Simulation summary

r²SCAN predicts that Mg diffusing by the vacancy mechanism in tantalum aluminum carbide Ta₂AlC in P6₃/mmc (on the Al sublattice, in a pair with one Al vacancy) has a magnetic moment of Mg (in the lowest state) of 0 μB, a relaxation volume (in the lowest state) of 3.0 Å³, a shortest Mg-Ta distance (in the lowest state) of 2.88 Å and a shortest Mg-Al distance (in the lowest state) of 3.05 Å.